Calculated properties

Compound & Space group & System & Theory & Remark & Result \\
\hline
monoclinic ZrO$_{2}$ & P2$_{1}$/c & point defect $\mathrm{B_{Zr}}$, chemical potentials referenced to the elemental phases & r²SCAN with HSE06 band edges & not checked against measurements & defect formation energy at mid-gap 5.62 eV; preferred defect charge q with the electron chemical potential at mid-gap -1 e \\
glassy MgSiO$_{3}$ & - & reaction Si-O + HF → Si-F + H-O of one molecule with one Si-O bond, at one typical 1.61 Å bond of the attacked SiO4 unit, leaving O shared by 2 Si and 1 Mg, its other bonds at 126° and 130° to this one & r²SCAN+rVV10 & a learned potential made the glass; other bonds change too; the attacked bond doesn't fully break; a higher saddle may lie on the way & ΔE$_{ZPE}$ at the TS (vs. free gas + empty glass) 0.09 eV \\
surface reaction CCHCCHCHCC_ads → CCHCHCCHC_ads + C$_{ads}$ over Ru(0001) & - & - & harmonic transition-state theory on r²SCAN+rVV10//rev-vdW-DF2 & the same calculation in rev-vdW-DF2 missed its lab check on barriers & log10 k$_{f}$(200 °C) in s⁻¹ 1.1; log10 k$_{f}$(300 °C) in s⁻¹ 3.2; log10 k$_{f}$(400 °C) in s⁻¹ 4.6; log10 of the reverse rate constant in s⁻¹ at 300 °C, per site at unit coverages -3.9 \\
Σ29 (730)[001] coincidence site lattice symmetric tilt boundary in fcc copper & - & - & r2SCAN & - & r$_{max}$ of interstitial sites (site centre to nearest nucleus) 2.04 angstrom \\
a-SiO$_{2}$ with an OH site density of 4.1 sites/nm² & - & reaction Ru(tmm)(CO)3 → Ru(tmm)(CO)2* + CO (Ru(tmm)(CO)3 = tricarbonyl(trimethylenemethane)ruthenium) at a full inhibitor layer of butyl(dimethylamino)dimethylsilane (bound by SiMe2(nBu)(NMe2) + H* → SiC6H15* + C2H7N; 2.1 per nm²), less one molecule per cell,, 1.45 nm² surface unit cell & HSE06-D3(BJ)//r²SCAN+rVV10 & not checked against measurements; one patch of a glass that a learned potential made; the slab has a lower form & saddle-point energy relative to the isolated reactants 1.17 eV; activation barrier from the adsorbed state 1.90 eV; shift of the transition-state energy by the inhibitor, inhibited less uninhibited surface, each at its best site 0.23 eV; reaction energy before product desorption, relative to the separated reactants 0.80 eV; reaction energy from the separated reactants to the separated products 1.00 eV \\
gas-phase silylation WH2Cp2 + SiH4 → WH2(SiH3)Cp + CpH & - & - & PBE0-D3(BJ)//ωB97X-D3(BJ) & not checked against measurements; a ground state's spin is unsure; strong spin-orbit coupling is left out & ΔH$_{rxn}$ at 298 K 298.4 kJ/mol \\
gaseous IrH(acac)Cl & - & acac: acetylacetonate & PW6B95-D3(BJ)//ωB97X-D3(BJ) & - & triplet energy relative to the singlet state 32.5 kJ/mol \\
Al self-diffusion along the Σ3 (112)[1-10] symmetric tilt grain boundary in fcc Al & - & - & PBEsol & the same calculation in r2SCAN missed its lab check & Q ∥ [1-10] (incl. any defect formation) 0.93 eV; Q ∥ [11-1] (incl. any defect formation) 1.08 eV; activation energy in the easiest direction minus the bulk value -0.46 eV \\
gas-phase ion-pair formation e⁻ + Ir(thd)(CO) → Ir(thd)⁻ + CO⁺ + e⁻ & - & thd: 2,2,6,6-tetramethyl-3,5-heptanedionato & PBE0-D3(BJ)//ωB97X-D3(BJ) & not checked against measurements; a ground state's spin is unsure & 0 K thermochemical threshold energy 16.61 eV \\
a-InGaZnO$_{4}$ (low density, 5.53 g/cc) & - & In atom (with a share of the trapped electrons; neighbours O at 2.10, 2.18, 2.34 and 2.35 Å; nearest metal In at 3.03 Å; 3.65 Å from the defect) at interstitial H (charge -1; as a hydroxyl; nearest metals Ga at 2.4 Å, In at 2.8 Å, In at 2.8 Å, Ga at 2.9 Å and Zn at 2.9 Å) & LAK on r²SCAN geometries & such values missed their lab check, which had only other elements; a learned potential made the glass; it may ionize in a larger cell; metals trap two of the electrons, and in HSE06 such forms are almost never as stable as charge +1; includes a lasting rearrangement of the glass & ¹¹⁵In nuclear quadrupole coupling constant (C_Q) -362 MHz; η$_{Q}$ 0.11 \\
organosilicate glass (SiCOH) with CH2 as a quarter of its bridges (modelled as Si32C16O48H32) & - & reaction Si-O + HF → Si-F + H-O of one molecule with one Si-O bond, at one 1.62 Å bond picked as typical, with the attacked Si bonded to 4 O, and the leaving O to 2 Si at an angle of 144° to the bond, in the product & r²SCAN+rVV10 & the glass is a bond-switching model & Si–O distance (attacked atom to leaving atom) 2.13 angstrom; Si–F distance (attacked atom to the molecule's F) 1.62 angstrom; distance of the transferred hydrogen atom from the molecule's fluorine atom 3.14 angstrom; distance of the transferred hydrogen atom from the leaving oxygen atom 0.98 angstrom \\
the gas-phase oxidative addition CoCp(CO) + SiH2Cl2 → Co(SiH2Cl)CpCl(CO) & - & - & ωB97X-D3(BJ) & - & q(Co) (Hirshfeld, product) 0.01 e \\
hexagonal GaN & - & $\mathrm{H_{i}}$–$\mathrm{Sc_{Ga}}$ center, charge +1, Cs symmetry, local vibrational mode: the highest of 5, mainly a stretch of N-H & HSE06 at r²SCAN's lattice & - & ω$_{harm}$ 3372 cm⁻¹ \\
H loss from CH$_{3}$O* to give HCHO* and H* on the Si-terminated (10-11) facet of hexagonal-phase MoSi$_{2}$ & - & - & harmonic transition-state theory on optB88-vdW//rev-vdW-DF2 & the same calculation in rev-vdW-DF2 missed its lab check on barriers; the surface itself rearranges & log10 k$_{f}$(200 °C) in s⁻¹ -3.3; log10 k$_{f}$(300 °C) in s⁻¹ -0.5; log10 k$_{f}$(400 °C) in s⁻¹ 1.4; log10 of the reverse rate constant in s⁻¹ at 300 °C, per site at unit coverages 1.1 \\
LuNiGa & Pnma & r2SCAN structure, axes b < a < c & r²SCAN + Boltzmann transport with a constant mean free path & this method missed its lab check; so anisotropic that a polycrystal's value can lie far from the mean & initial slope dρ_H/dB of the ordinary Hall resistivity for B ∥ a at 295 K (negative if electron-like) -1.94 ×10⁻¹⁰ m³/C; weak-field ordinary Hall coefficient at 295 K with the magnetic field along the b axis -3.00 ×10⁻¹⁰ m³/C; low-field ordinary Hall coefficient R$_{H}$ at 295 K for B ∥ c -0.932 ×10⁻¹⁰ m³/C; ordinary ⟨R$_{H}$⟩ (295 K, B → 0, orientation average) -1.96 ×10⁻¹⁰ m³/C \\
face-centered cubic Rh(110) with one adsorbed F atom in each surface cell & - & surface unit cell of area 123 Å² & PBEsol + Boltzmann transport & the same calculation in r2SCAN missed its lab check & 1 − p, with p the Fuchs specularity parameter (0 for specular reflection) 0.548; dρ/d(1/t) per surface in the thick-film limit, averaged over transport directions 3.29 μΩ cm nm; thickness-normalised excess resistivity Δρ·d for one surface of a thick film, current in the [1-10] direction 2.51 μΩ cm nm; thickness-normalised excess resistivity Δρ·d for one surface of a thick film, current in the [001] direction 4.07 μΩ cm nm; diffuse scattering cross-section per defect, σ$_{diff}$ 8.3 Å²; excess ρ·t over the clean surface for a normalized defect density of 1 nm⁻² 0.50 μΩ cm nm \\
a-Si$_{3}$N$_{4}$ surface at coverages of 4.3 nm⁻² for NH$_{2}$ and 4.3 nm⁻² for NH & - & O atom (in O2; bonded to O, and to Si of the surface) of reacted O2 (split into O (on N) and O (on Si)), coverage = 0.86/nm2 & r²SCAN+rVV10 & one small patch, and a learned potential made the glass; the surface is metastable, as it has a lower form; other products may be lower & bond distance R(O–O) 1.62 angstrom; O–Si bond length to the surface 1.67 angstrom; height relative to the topmost heavy atom of the surface before adsorption -0.6 angstrom \\
amorphous In-Ga oxide (In:Ga = 1:1) & - & hydroxyl's H at interstitial H (charge +1) & HSE06 on r²SCAN geometries & such values missed their lab check, which had only other elements; a learned potential made the glass; some sites include a lasting rearrangement of the glass & mean abs(C_Q) for ²H over 16 sites 0.226 MHz; smallest absolute ²H quadrupole coupling constant C_Q among 16 sites 0.122 MHz; unsigned quadrupolar coupling C_Q of the ²H nucleus, greatest value among 16 sites 0.291 MHz; standard deviation (1σ) of the magnitude of the ²H quadrupolar coupling constant C_Q over 16 sites 0.047 MHz; size of the quadrupole coupling C_Q of ²H (mean over the 3 sites where its O is bonded to 2 In) 0.242 MHz; average absolute value of C_Q(²H) across the 5 O–H sites whose O has 2 In and 1 Ga bonded neighbors 0.240 MHz \\
CH$_{3}$CH$_{2}$CH$_{2}$ adsorbed on the (100) facet of RuAl with Al as the terminating layer & - & - & r²SCAN+rVV10//rev-vdW-DF2 & the same calculation in rev-vdW-DF2 missed its lab check & E$_{form}$ using CH$_{4}$ gas and H$_{2}$ gas as references 1.62 eV \\
amorphous In-Ga-Zn oxide (In:Ga:Zn = 2:1:1) & - & Ga atom (bonded to 4 O; 3.80 Å from the defect) at interstitial H (charge +1; as a hydroxyl; nearest metals Ga at 2.5 Å, Zn at 2.6 Å, In at 2.7 Å, Zn at 2.8 Å and In at 3.0 Å) & r2SCAN & not checked against measurements; a learned potential made the glass; includes a lasting rearrangement of the glass; without the cell's charged background, about 0.2 eV higher per unit of positive charge; with the core hole its sign may differ & initial-state contribution to the Ga 1s binding energy shift from the average over Ga atoms in the defect-free film -0.20 eV; Ga 1s binding energy shift without final-state effects, relative to the same atom in the absence of the defect 0.05 eV \\
NiSi(010) substrate with the MnP-type structure and a thin melt-quenched TaN coating & - & 44×10¹⁴ atoms/cm² in the layer, 2-sample average, 114 Å² lateral cell & LAK + Boltzmann transport & the same calculation in r2SCAN missed its lab check on pure metals; a learned potential made the layer & 1 − p, with p the Fuchs specularity parameter (0 for specular reflection) 0.907; dρ/d(1/t) per surface in the thick-film limit, averaged over transport directions 19.73 μΩ cm nm; thickness-normalised excess resistivity Δρ·d for one surface of a thick film, current in the [100] direction 15.17 μΩ cm nm; thickness-normalised excess resistivity Δρ·d for one surface of a thick film, current in the [001] direction 24.29 μΩ cm nm \\
electron-induced heterolytic cleavage SiH$_{3}$O → Si(O)H$_{2}$⁺ + H⁻ in the gas phase & - & parent molecule: siloxy radical & r²SCAN-D4//ωB97X-D3(BJ) & not checked against measurements & 0 K thermochemical threshold energy 11.11 eV \\
the reaction cyclo[CH2CH2CH2CHCH]* → cyclo[CH2CH2CHCHCH]* + H* on Ir(211) & - & - & harmonic transition-state theory on r²SCAN+rVV10//rev-vdW-DF2 & the same calculation in rev-vdW-DF2 missed its lab check on barriers & log10 k$_{f}$(200 °C) in s⁻¹ 11.5; log10 k$_{f}$(300 °C) in s⁻¹ 11.8; log10 k$_{f}$(400 °C) in s⁻¹ 12.1; log10 of the reverse rate constant in s⁻¹ at 300 °C, per site at unit coverages 4.1; log10 of the reactive uptake coefficient per gas-surface collision at T = 300 °C 0.0 \\
rock salt AlN with Be on 12.5% of the cation sites and compensating vacancies on 4.17% of the N sites & - & stress-free, one quasi-random Al42Be6N46 cell & r²SCAN+rVV10 & - & mean atomic charge of Al from Bader analysis 2.54 e; mean atomic charge of Be from Bader analysis 1.74 e; mean atomic charge of N from Bader analysis -2.54 e \\
chlorine incorporated in place of oxygen in an amorphous In-Zn-O network (In-to-Zn ratio of 1 to 5) & - & O site originally coordinated by three Zn at 1.96, 1.98 and 2.00 Å and one In at 2.23 Å & HSE06 & a learned potential made the glass; not checked against measurements; one site in one model & reaction energy ΔE for V_O (charge 0) + ½Cl$_{2}$ → filled site (charge +1) with E$_{F}$ at the conduction band minimum (negative if favourable) -2.09 eV; reaction energy ΔE for V_O (charge +2) + ½Cl$_{2}$ → filled site (charge +1) with E$_{F}$ at the conduction band minimum (negative if favourable) -2.28 eV \\
m-HfO$_{2}$(001) between two Ti$_{3}$AlC(001) contacts & - & C atom (bonded to 6 Ti at 2.02 to 2.10 Å; 2.9 Å from the defect's centre; 2.0 Å into the electrode from the electrode's outer plane) at interstitial H (4.1 Å into the electrode from the electrode's outer plane) in a stack & PBEsol ΔSCF on r²SCAN geometries & atoms' shifts narrowly missed their lab check; one small model of the interface; the stack's own moments are left out & XPS binding energy of C 1s with respect to the Fermi level, calibrated to a single experimental line 282.40 eV; C 1s BE shift vs. the mean BE inside the defect-free electrode 0.05 eV; initial-state component of the C 1s binding-energy shift, referenced to the average peak position inside the electrode in the defect-free structure 0.05 eV; ΔE$_{B}$(C 1s), final-state component, with zero at the mean line inside the electrode of the defect-free stack 0.00 eV \\
In-Ga-Zn oxide (amorphous, 4:1:1 metal atomic ratio) & - & O atom (neighbours Zn at 1.89 Å (which has 4 O), Zn at 1.96 Å (5 O), In at 1.98 Å (5 O); 2.5 Å from the defect) at an O vacancy holding one H (charge -1; as H on metal; the missing O was bonded to 4 In; nearest metals Ga at 1.7 Å, In at 1.7 Å, In at 1.8 Å, In at 3.2 Å and Zn at 3.6 Å) & HSE06 on r²SCAN geometries & such values missed their lab check; a learned potential made the glass; it may ionize in a larger cell; metals trap two of the electrons, and in HSE06 such forms are almost never as stable as charge +1 & C_Q(¹⁷O) -5.00 MHz; η$_{Q}$ 0.86 \\
substitutional hydrogen on an oxygen site, H_O, in amorphous indium gallium zinc oxide (In:Ga:Zn = 2:1:2) & - & charge state +1, H bonded to Ga (1.71 Å) and In (2.12 Å), closest O 2.56 Å away from H & r2SCAN & a learned potential made the glass; this method's wavenumbers just missed their lab check & highest hydrogen mode frequency, harmonic 1333 cm⁻¹; H Bader charge -0.50 e \\
O adsorbed on clean NiAl(110), coverage 1.1 nm⁻² & - & surface unit cell of 0.92 nm² & r²SCAN+rVV10 & - & mean net atomic charge (Bader) before modification, surface Al that gains 1 added O neighbours 1.51 e; avg. Bader partial charge, surface Al carrying 1 added O, after modification 1.90 e; mean d(Al–Ni) of intact back bonds, pre-modification, surface Al receiving 1 added O 2.508 angstrom; mean interatomic distance along intact Al–Ni back bonds in the modified surface, for surface Al binding 1 added O 2.562 angstrom \\
a-Ga-Zn-O (cation ratio Ga:Zn = 5:1) & - & Ga atom (bonded to 5 O at 1.83 to 2.18 Å), defect-free, melt-quenched sample 1 & r²SCAN with semicore states & such values missed their lab check; a learned potential made the glass & nuclear quadrupole coupling constant C_Q of ⁷¹Ga 24.9 MHz \\
gas-phase dissociation YCl2(NHMe)⁺ → YCl2⁺ + NHMe & - & - & ωB97M-V//ωB97X-D3(BJ) & not checked against measurements & reaction energy for dissociation at 0 K 2.26 eV \\
gaseous HfC8H24N4 in the saturated vapor over solid Hf2(NMe2)8 & - & molecular crystal, space group C2/c, Z = 2 in the primitive cell & rev-vdW-DF2 & this method missed its lab check on differences between like compounds; melting and decomposition are ignored; this method overstates metal-organics' vapor pressures, on average over tenfold; a very soft mode may overstate the entropy and pressure; this functional's sublimation energies depend on the pseudopotentials & mole fraction x at the 1 Torr vapor-pressure temperature 1 \\